ZrTl2Br5F [I4mm] by DFT-HSE06 => theoretical E_g 3.38 eV
PuAcSe2 [R-3m] by DFT-HSE06 => theoretical E_g 0.00 eV
BiGa3 [P4mm] by DFT-r2SCAN => Ga 4s orbital occupancy per atom 1.2, gallium 4s band centre (filled states only, Fermi level at zero) -5.59 eV, Ga 4p orbital occupancy per atom 1.9, Bi 6s orbital occupancy per atom 1.8, bismuth 6s band centre (filled states only, Fermi level at zero) -10.56 eV, Bi 6p orbital occupancy per atom 2.8
PbFCl-type LaSeF [P4/nmm] by DFT-r2SCAN => mean atomic volume 20.6 Å³ per atom
Ga4Pd2NiSr [R-3m] by DFT-r2SCAN => free-carrier plasma frequency 5.31 eV, rms Fermi velocity ⟨v_F²⟩^(1/2) 7.44 ×10⁵ m/s, product of electrical resistivity ρ and carrier mean free path λ 13.9 ×10⁻¹⁶ Ω m², lowest plasma frequency ω_p 2.74 eV, highest plasma frequency ω_p in any direction 6.21 eV, ρλ product along the best axis 10.4 ×10⁻¹⁶ Ω m²
Ba3CeCrS6 [R-3c] by DFT-HSE06 => theoretical direct gap E_g^dir 2.37 eV
InEr3Na4O8 [R-3m] by DFT-r2SCAN => m_e* (∥ ab) 0.34 m_e, electron m* (∥ c) 0.52 m_e
Ni4Co3W [I4/mmm] by DFT-r2SCAN => free-carrier plasma frequency 3.65 eV, rms Fermi velocity ⟨v_F²⟩^(1/2) 2.83 ×10⁵ m/s, product of electrical resistivity ρ and carrier mean free path λ 12.4 ×10⁻¹⁶ Ω m², lowest plasma frequency ω_p 2.39 eV, highest plasma frequency ω_p in any direction 4.13 eV, ρλ product along the best axis 9.75 ×10⁻¹⁶ Ω m²
AlPdCa2 [R3m] by r²SCAN+rVV10 => mean atomic volume 29.3 Å³ per atom
CrAl2GaS6 [C2/c] by DFT-r2SCAN => second-order elastic constant C46 12.7 GPa
Rh3S8 [R-3] by DFT-r2SCAN => electronic density of states at the Fermi level N(E_F) 0.41 per eV per atom
FeCu3O6 [Cmmm] by r²SCAN+U => NN Cu–O separation 1.80 Å, NN Fe–O separation 2.03 Å